Calculated properties

* calcium disilicide (CaSi2) in #166, 0.2 atomic percent excess silicon: r²SCAN + dilute-defect thermodynamics (remark: this method missed its lab check on diffusion in compounds; a lower path may exist; may not be converged with the cell's size) Arrhenius activation energy of Dc for the Ca antisite-vacancy pair at 300 °C, including defect formation and migration 9.32 eV